Calculated properties

With TPSS, we obtain for LaCu2Ga [R-3m] (remark: doubtful: it includes the strain energy of another functional's geometry) a formation energy of -0.3 eV per atom.
With WC, we obtain for Pb6SiO8 [F-43m] a formation energy of -1.5 eV per atom.
With DFT (LDA), we obtain for CoPtSe4 [P2/m] (remark: doubtful: it includes the strain energy of another functional's geometry) a formation energy of -0.4 eV per atom.
With BEEF-vdW, we obtain for SrMgHfPt2 [I-4m2] a formation energy of -0.8 eV per atom.
With r²SCAN+D3(BJ), we obtain for GaPSe4 [P-42c] a formation energy of -0.3 eV per atom.
Calculations on Sn3S5Te [P3m1] with DFT-HSE06 (remark: doubtful: it includes the strain energy of another functional's geometry) yield a formation energy of -0.3 eV per atom.
Calculations on CaHgBr2 [R-3m] with DFT (LDA) (remark: doubtful: it includes the strain energy of another functional's geometry) yield a formation energy of -1.6 eV per atom.
With DFT-r2SCAN, we obtain for CrFe4Pd [F-43m] a formation energy of 0.2 eV per atom.
Calculations on Ir2InGe [P4/mmm] with RPA@r²SCAN yield a formation energy of -0.2 eV per atom.
With DFT-r2SCAN, we obtain for Zr3SiSe [Cmcm] a formation energy of -1.0 eV per atom.
Calculations on Cd2SnSiAsSb3 [P1] with DFT (LDA) yield a formation energy of 0.0 eV per atom.
Calculations on Ti3Co [Immm] with RPA@r²SCAN yield a formation energy of -0.1 eV per atom.
Calculations on CaPt4Ag [F-43m] with DFT-HSE06 (remark: doubtful: it includes the strain energy of another functional's geometry) yield a formation energy of -0.6 eV per atom.
With DFT (LDA), we obtain for BaAu2 [P6/mmm] a formation energy of -0.6 eV per atom.
Calculations on MgZnZrTiN4 [P2/m] with DFT-PBEsol yield a formation energy of -1.2 eV per atom.
Calculations on Sc2HfZnN [P4/mmm] with PET-OMat-S (machine-learned potential) yield a formation energy of -0.9 eV per atom.
With r²SCAN+SOC, we obtain for BeMgSi2As4 [I-42m] a formation energy of -0.3 eV per atom.
With r²SCAN+SOC, we obtain for BaCuGa3 [I4mm] a formation energy of -0.4 eV per atom.
With DFT-PBEsol, we obtain for ZnCuTeF [P4/nmm] a formation energy of -0.7 eV per atom.
Calculations on Fe8Ga2AlZn [P-1] with DFT-HSE06 yield a formation energy of -0.1 eV per atom.
Calculations on PbGe4C [P3m1] with GAM yield a formation energy of 0.6 eV per atom.
Calculations on MgLu2Ag [Fm-3m] with DFT-HSE06 yield a formation energy of -0.2 eV per atom.
Calculations on Ti3Ru [Fm-3m] with SCAN yield a formation energy of -0.4 eV per atom.
Calculations on La3Zn2Al [P4/mmm] with DFT-PBEsol yield a formation energy of -0.3 eV per atom.
With DFT-r2SCAN, we obtain for HfTi3Ga2N2 [P3m1] a formation energy of -1.3 eV per atom.
Calculations on CsK3H4O4 [P1] with DFT (LDA) (remark: doubtful: it includes the strain energy of another functional's geometry) yield a formation energy of -1.6 eV per atom.
With r²SCAN+rVV10, we obtain for Ti3Ru2CoAl3 [P-62m] a formation energy of -0.6 eV per atom.
With SCAN+rVV10, we obtain for CuTl3P2Te2 [P-4m2] (remark: doubtful: it includes the strain energy of another functional's geometry) a formation energy of 0.1 eV per atom.
With DFT-r2SCAN, we obtain for BePbN2 [I-42d] a formation energy of 0.0 eV per atom.
With DFT-r2SCAN, we obtain for Cs2TaOF5 [I4mm] a formation energy of -3.3 eV per atom.
With MS-PBEl, we obtain for MoPdNi4 [F-43m] a formation energy of 0.0 eV per atom.
With DFT-PBEsol, we obtain for BaCuSn [Imm2] a formation energy of -0.4 eV per atom.